BN, 2D sheet
functional: HSE06@PBE
valence band maximum below the vacuum level: 6.62 eV

Al2SeS, sheet
functional: r²SCAN
valence band maximum below the vacuum level: 6.18 eV

GaSBr, 2D sheet
functional: r²SCAN
valence band maximum below the vacuum level: 6.66 eV

BiSb5Se3Te6, sheet, +0.75% uniaxial strain along a shortest lattice vector
functional: GGA-PBEsol
valence band maximum below the vacuum level: 5.03 eV

MoO3, 2D sheet, isotropic in-plane strain of +1.5%
functional: PBE+SOC
valence band maximum below the vacuum level: 8.24 eV

AlCl3, 2D sheet, isotropic in-plane strain of +2%
functional: DFT-LDA
valence band maximum below the vacuum level: 8.09 eV

SnBiSbSe4, sheet
functional: DFT-LDA
remark: doubtful
valence band maximum below the vacuum level: 5.56 eV

Bi2ScIn3Sb2Te12, 2D sheet, isotropic in-plane strain of -1.5%
functional: GGA-PBE
remark: doubtful
valence band maximum below the vacuum level: 5.13 eV

PbO, 2D sheet, in-plane uniaxial ε = +6%, ⊥ shortest lattice translation
functional: HSE
valence band maximum below the vacuum level: 5.17 eV

WS2, 2D sheet, isotropic in-plane strain of +0.75%
functional: revPBE
valence band maximum below the vacuum level: 5.47 eV

HfSn2S5Se, 2D sheet, isotropic in-plane strain of -0.75%
functional: GGA-PBEsol
remark: doubtful
valence band maximum below the vacuum level: 6.24 eV

CdCl2, 2D sheet
functional: vdW-DF2
valence band maximum below the vacuum level: 8.46 eV